Computed values

Compound  Symmetry  System  Functional  Remark  Result  measured
In2SeS  Pmn21  -  DFT-LDA  -  reciprocal of the direction-averaged inverse hole effective mass 0.574 m₀  -
ZrC  -  (110) surface slab, approximately 8 Å thick, with Hf on the outermost Zr sites  DFT (PBE)  -  E_vac − E_F 3.69 eV  -
hexagonal SnMn3  P63/mmc, No. 194  (0001) surface plane, film thickness 4.2 Å  DFT (PBEsol)  -  E_vac − E_F 4.53 eV  -
β-Si3N4  -  (0001) surface plane, film thickness 4.4 Å  WC  -  electron affinity 4.64 eV  Si3N4 (amorphous): electron affinity = 2.1 eV
trigonal AlGa5N3P3  P3m1, No. 156  neutral Ga vacancy (site 3 of 5), 48 atoms per supercell  DFT (PBEsol)  -  calculated energy separation between the highest filled and lowest empty states 0.000 eV  -
zinc-blende CuCl  F-43m  (110) surface, 11.5 Å film  hybrid DFT (HSE06)  doubtful: the cells may differ in a second way, such as a distortion that only some of them made, so their differences needn't come from the stated change  electron affinity 3.54 eV  -
trigonal Co3Ti3Ge2Si  P3, No. 143  Ga replacing Ge (next to 6 Co and 3 Ti), 1-in-6 replacement  PW91  -  density of states within about 0.4 eV of the Fermi energy 0.729 states/eV per atom  -
zinc-blende NbN  F-43m  (110) surface, 16.8 Å film  DFT (r2SCAN)  -  E_vac − E_F 4.08 eV  NbN (phase not stated): work function = 3.92 eV